Computed values

r2SCAN+rVV10 run on 2L BN (parallel stacking, Ab Bc → Ab Ca sliding), at +2% biaxial strain, sites lettered from the bottom, anions in capitals (remark: not checked against measurements) finished: lattice constant (fixed at the lone layer's with this strain) = 2.548 Å, change in the electrostatic potential step (vacuum above minus below) = -254.7 mV, switchable 2D polarization (half the magnitude of the change in the vertical dipole per area) = 1.128 pC/m, interlayer binding energy = 19.24 meV/Å², sliding barrier = 4.93 meV per unit cell, sliding barrier per area = 0.877 meV/Å²
rev-vdW-DF2 run on stack of two identically oriented WS2 monolayers gliding from the AbA BcB to the AbA CaC arrangement, under a vertical pressure of 2 GPa, sites lettered from the bottom, anions in capitals (remark: not checked against measurements) finished: lattice constant (fixed at the lone layer's) = 3.170 Å, change in the electrostatic potential step (vacuum above minus below) = 180.3 mV, switchable 2D polarization (half the magnitude of the change in the vertical dipole per area) = 0.798 pC/m, 2D elastic constant C11 of one layer = 150.3 N/m, 2D elastic constant C12 of one layer = 31.2 N/m
DFT-LDA run on 4-layer stack of H-MoTe2 in AbA BaB AcA CaC stacking, sites lettered from the bottom, anions in capitals (remark: not checked against measurements) finished: lattice constant (fixed at the lone layer's) = 3.465 Å, electrostatic potential step (vacuum above minus below) = -69.2 mV, out-of-plane 2D polarization (positive upward) = -0.613 pC/m
DFT-LDA run on 5-layer stack of MoS2 in AbA BcB CbC BcB CbC stacking, sites lettered from the bottom, anions in capitals (remark: not checked against measurements) finished: lattice constant (fixed at the lone layer's) = 3.120 Å, electrostatic potential step (vacuum above minus below) = -83.6 mV, out-of-plane 2D polarization (positive upward) = -0.740 pC/m
optB86b-vdW run on 7-layer WSe2 with AbA BcB CaC AbA BcB CaC AbA stacking, sites lettered from the bottom, anions in capitals (remark: not checked against measurements) finished: lattice constant (fixed at the lone layer's) = 3.297 Å, interlayer binding energy (per interface) = 24.87 meV/Å², electrostatic potential step (vacuum above minus below) = -304.8 mV, out-of-plane 2D polarization (positive upward) = -2.699 pC/m
DFT-LDA run on stack of two identically oriented MoSe2 monolayers gliding from the AbA BcB to the AbA CaC arrangement, at +2% biaxial strain, sites lettered from the bottom, anions in capitals (remark: not checked against measurements) finished: lattice constant (fixed at the lone layer's with this strain) = 3.309 Å, change in the electrostatic potential step (vacuum above minus below) = 159.1 mV, switchable 2D polarization (half the magnitude of the change in the vertical dipole per area) = 0.704 pC/m, sliding barrier = 22.75 meV per unit cell, sliding barrier per area = 2.399 meV/Å², peak interlayer shear stress = 643 MPa